First-principles data

| crystal | space group | system | method | formation energy with the Fermi level at midgap [eV] |
|---|---|---|---|---|
| ordered GaSb<sub>0.5</sub>P<sub>0.5</sub> | I-42d, tetragonal | antisite P on the Ga sublattice, growth conditions most conducive to defect formation | r2SCAN with HSE06 band edges | 2.64 |